Simulation summary

[r²SCAN+rVV10] bare TiN(100), reaction [C6H6N]* + MoCp2H2 → H* + [C6H6N]MoH(C5H5)2 (MoCp2H2 = bis(cyclopentadienyl)dihydridomolybdenum) at a full inhibitor layer of aniline (bound by aniline → C6H6N* + ½ H2; 4.5 per nm²), 1.78 nm² cell (remark: not checked against measurements; from a constrained structure, not a true saddle; its electronic state is in doubt): saddle-point energy relative to the isolated reactants = 4.51 eV, activation barrier from the adsorbed state = 5.05 eV
[RPBE at r²SCAN's lattice] 4H-SiC [P63mc], C on Si's site next to P on Si's site, 4H polytype, charge +1, C1 symmetry, local vibrational mode: the 2nd highest of 7, mostly of atoms other than the defect's C and P, in a phonon gap (remark: its lab check passed, but had no case like this): ν_harm = 712 cm^-1
[RPBE on r²SCAN+rVV10 geometries] one Ru atom on free-standing monolayer h-BN with a divacancy (remark: not checked against measurements; the saddle is unconfirmed; assumes that the spin changes freely; leaving the opening costs more): Eb for penetration through the sheet, from the landing site = 1.17 eV
[LAK on r²SCAN geometries] amorphous InGaZnO4 (cooled at 3 K/ps), O atom (bonded to 1 In and 2 Ga; 3.63 Å from the defect) at interstitial H (charge -1; as H on metal; nearest metals Ga at 1.6 Å, Zn at 2.0 Å, Ga at 2.7 Å, Ga at 2.8 Å and Zn at 3.0 Å) (remark: such values missed their lab check; a learned potential made the glass; usually not the lowest form at this charge): electric quadrupole coupling constant C_Q of the O-17 nucleus = 4.75 MHz
[r2SCAN] amorphous Ga-Zn oxide (Ga:Zn = 1:5), O atom (neighbours Ga at 1.86 Å (which has 3 O), Zn at 1.98 Å (4 O), Zn at 2.14 Å (4 O), Zn at 2.22 Å (4 O); 2.78 Å from the defect) at an O vacancy (charge +1; the missing O was bonded to 1 Ga and 2 Zn; nearest metals Ga at 1.7 Å, Zn at 1.9 Å, Zn at 2.3 Å, Zn at 3.3 Å and Zn at 3.6 Å) (remark: a learned potential made the glass; the structure isn't a minimum in HSE06; this form is never the stable one in HSE06): s-orbital spin population in the atom's PAW sphere = 0.004 electrons, p-orbital spin population in the atom's PAW sphere = 0.058 electrons
[CCSD(T)//ωB97X-D3(BJ)] dissociative electron capture by gaseous MoCl₂(OH) to give MoCl(OH) + Cl⁻ (remark: not checked against measurements): thermochemical threshold Eth(0 K) = 0.60 eV
[transition-state theory on ωB97M-V//r²SCAN+rVV10] methylated amorphous SiO₂ with 2.8 × 10¹⁴ Si-CH₃/cm² and 1.4 × 10¹⁴ OH/cm² (SiOCH model), reaction O-H* + Ta(NtBu)(NMe2)3 → O-Ta(NHtBu)(NMe2)3* (Ta(NtBu)(NMe2)3 = (tert-butylimido)tris(dimethylamido)tantalum) at a full inhibitor layer of (dimethylamino)trimethylsilane (bound by SiMe3(NMe2) + H* → SiC3H9* + C2H7N; 0.7 per nm²), lateral cell area 1.45 nm², under 10 Pa of gas (remark: not checked against measurements; one patch of a glass that a learned potential made; the product can fall back, so it assumes a further step that takes 1 s; the slab may have a lower form; with estimated vibrations): base-10 logarithm of the per-site net rate in s⁻¹ at 150 °C, assuming no competing reactions = -3.5, base-10 logarithm of the per-site net rate in s⁻¹ at 250 °C, assuming no competing reactions = -4.2, base-10 logarithm of the per-site net rate in s⁻¹ at 350 °C, assuming no competing reactions = -6.3
[CCSD(T)//ωB97X-D3(BJ)] gaseous InMe3(PH3), name: trimethyl(phosphine)indium (remark: not checked against measurements): IP_vert = 8.61 eV, AIE = 7.64 eV, adiabatic electron affinity (AEA) with the anion as a loose complex of fragments = 0.10 eV, VDE of the anion (dissociated into weakly bound fragments) = 1.04 eV
[rev-vdW-DF2] H scission step AlH₂(N(CH₃)₂)* → AlH(N(CH₃)₂)* + H* on the Al/Ni termination of NiAl(110) (remark: this method puts whole depositions too far uphill): reaction energy with each species adsorbed separately = -0.03 eV
[r²SCAN+rVV10//rev-vdW-DF2] MoHCp(CO)3 adsorbed on Mo(110) (remark: the same calculation in rev-vdW-DF2 missed its lab check on binding energies; some starts fell apart, so it may be short-lived): G_ads (harmonic), 10 Pa, 200 °C = -4.42 eV, G_ads (harmonic), 10 Pa, 300 °C = -4.08 eV, G_ads (harmonic), 10 Pa, 400 °C = -3.74 eV
[transition-state theory on rev-vdW-DF2//r²SCAN+rVV10] hydroxylated m-HfO₂(001), OH_br density = 7.6 nm⁻² (br = bridging), reaction O-H* + (O)2Hf(NEtMe)2* → (O)3Hf(NEtMe)* + HNEtMe (later ligand exchange; following O-H* + Hf(NEtMe)4 → O-Hf(NEtMe)3* + HNEtMe and then O-H* + O-Hf(NEtMe)3* → (O)2Hf(NEtMe)2* + HNEtMe; the grafted Hf is bonded to three O of the surface), 1.06 nm² slab cell (remark: r2SCAN+rVV10 missed its lab check on barriers; may be largely strain): log₁₀ of the first-order rate constant for barrier crossing at 100 °C, in s⁻¹ = 5.7, log₁₀ of the first-order rate constant for barrier crossing at 200 °C, in s⁻¹ = 7.4, log₁₀ of the first-order rate constant for barrier crossing at 300 °C, in s⁻¹ = 8.4, log₁₀ of the first-order rate constant for barrier crossing at 400 °C, in s⁻¹ = 9.1
[HSE06] Si dangling-bond centre with three Si neighbours near the interface of SiO₂ and Si₀.₇₅Ge₀.₂₅(001) strained to Si, 0.8 Å into the Si0.75Ge0.25 from interface 2, total charge +1, reaction: Si-H + H on an anion → bare Si + H2 (remark: one path at one site in one model; the H2 is bound to the site; the reactants have a lower arrangement; this method missed its lab check): initial-state energy relative to an isolated neutral dangling bond, gas-phase H₂ and a hole at the valence-band maximum of Si₀.₇₅Ge₀.₂₅ = 0.33 eV
[PBEsol] wz-ZnS with a cation-site Ca concentration of 16.7%, single-domain, fully relaxed Zn₄₀Ca₈S₄₈ supercell, one special quasi-random structure (remark: not checked against measurements): elastic modulus C11 = 95 GPa, elastic modulus C12 = 54 GPa, elastic modulus C13 = 47 GPa, elastic modulus C33 = 85 GPa, elastic modulus C44 = 21 GPa
[LDA on r²SCAN+rVV10 geometries] unsupported (001) nanosheet comprising 6 cationic layers of orthorhombic Pca21-HfO₂, polar axis along c, 1×2 cell of 52 Å² with 2 Lu on Hf sites in the middle layers, 1 O vacancy, and 2 each of OH⁻ added on the positive face and H⁺ on the negative face (remark: not checked against measurements): solution energy (taking up bixbyite Lu2O3 and giving off monoclinic HfO2) = -0.131 eV per Lu
[transition-state theory on rev-vdW-DF2//r²SCAN+rVV10 (no better than guessing on published processes)] Ru(0001) (clean) vs. a-HfO₂ (6.7 OH nm⁻²), initial uptake of tetrakis(dimethylamido)hafnium after the inhibitor methoxytrimethylsilane (100 Pa; a layer with a one-molecule gap in each cell wherever it stays), precursor gas at 10 Pa (remark: this method missed its lab check on sticking probabilities; first steps on ideal surfaces, not a film's selectivity; one patch of a glass that a learned potential made; this approach missed its lab check on selectivity; uptake on HfO2 is rough; uptake on Ru(0001) is rough): log10(R_Ru(0001)/R_HfO₂) for uptake at 150 °C = -1.4, log10(R_Ru(0001)/R_HfO₂) for uptake at 250 °C = -3.2, log10(R_Ru(0001)/R_HfO₂) for uptake at 350 °C = -4.2
[ωB97M-V/SMD//B3LYP-D4] aqueous cleavage of the Si-Si bond of SiH(OH)-SiH2 in the ring SiH(OH)(SiH2)4 (a cluster model of amorphous silicon) by F⁻, 3 additional explicit water molecules, 1 M etchant, associative mechanism (remark: this method missed its lab check): product complex (PC) electronic energy relative to infinitely separated reactants = -130.4 kJ/mol
[r²SCAN + spin-orbit coupling] HfOsSi [Ima2], structure optimized with r2SCAN, axes chosen so that b > a > c: Sharvin conductance per unit area through the (001) plane = 0.145 ×10¹⁵ S/m², Sharvin conductance per unit area through the (100) plane = 0.325 ×10¹⁵ S/m², Sharvin conductance per unit area through the (010) plane = 0.120 ×10¹⁵ S/m², Sharvin conductance per unit area through the (110) plane = 0.294 ×10¹⁵ S/m², Sharvin conductance per unit area through the (101) plane = 0.253 ×10¹⁵ S/m², Sharvin conductance per unit area through the (011) plane = 0.146 ×10¹⁵ S/m²
[HSE06] rutile germanium dioxide [P4₂/mnm], Ge-site Ti (TiGe), ground-state configuration in each charge state (remark: the supercell may bias an open shell's anisotropy; not checked against measurements): slope of defect formation energy vs. (001) biaxial tensile strain, charge state -1, Fermi level at VBM = -78 meV/%, dE_f/dε (uniaxial stress ∥ [100], tensile ε > 0, q = -1, EF = E_VBM) = -22 meV/%
[PBEsol ΔSCF on r²SCAN+rVV10 geometries] Si(100)-(2×1) with the dangling bond of every dimer atom saturated by one H, surface Si atom (bonded to 3 Si, and to Sn of the adsorbate; level with the adsorbate-free surface's top heavy atom) beside the adsorbed product of the step Si-H* + Sn(NMe2)4 → Si-Sn(NMe2)3* + HNMe2, surface coverage 0.85 nm⁻² (remark: its lab check passed, but had no case like this; the product may have lower forms): Si 2p3/2 core-level binding energy (CLBE, from the surface's pre-adsorption vacuum level, aligned to one measured peak) = 104.13 eV, binding energy offset of the silicon 2p3/2 photoemission peak from the substrate's own peak = 0.14 eV
[LAK on r²SCAN geometries] amorphous Ga-Zn oxide (Ga:Zn = 2:1), O atom (bonded to 1 Ga and 2 Zn; 3.15 Å from the defect) at interstitial H (charge -1; as H on metal; nearest metals Zn at 1.6 Å, Zn at 1.7 Å, Zn at 2.4 Å, Zn at 2.8 Å and Ga at 3.5 Å) (remark: such values missed their lab check; a learned potential made the glass; usually not the lowest form at this charge; includes a lasting rearrangement of the glass): electric quadrupole coupling constant C_Q of the O-17 nucleus = 5.33 MHz
[r²SCAN + Boltzmann transport] C54 titanium digermanide [Fddd], a < b < c (remark: this method missed its lab check): λa at 295 K, electron mean free path from (ρλ)_a/ρph,a = 10.0 nm, electron mean free path λ along b at 295 K, from the ρλ product and the phonon-limited resistivity = 9.64 nm, electron mean free path λ along c at 295 K, from the ρλ product and the phonon-limited resistivity = 11.5 nm, current-weighted electron MFP along a at 295 K = 10.9 nm, λe along b (current-weighted, T = 295 K) = 10.7 nm, current-weighted electron mean free path along the c axis at 295 K = 12.6 nm
[r²SCAN-D4//ωB97X-D3(BJ)] gas-phase electron-impact dissociative ionization e + GaCl₂I → GaCl₂⁺ + I + 2e (remark: not checked against measurements): thermochemical threshold Eth(0 K) = 11.14 eV
[rev-vdW-DF2] CH₃CHCHC(ads) → CH₂CHCHC(ads) + H(ads) on the Ir(211) surface: dTS(C-H), breaking bond = 1.20 Å, transition-state imaginary-mode wavenumber with immobile slab atoms, sign dropped = 195 cm^-1, net Bader charge of the adsorbate at the transition state = -0.35 e, E_ZPE(TS) − E_ZPE(IS) = -0.08 eV
[RPBE ΔSCF on r²SCAN+rVV10 geometries] bare Ru(0001), O atom (in CHO2; bonded to H and C) of reacted HCOOH (split into CHO2 (on Ru) and H (on Ru)), coverage 0.99 per nm² (remark: other products may be lower): O 1s BE (vs. EF, one-point calibration to experiment) = 533.19 eV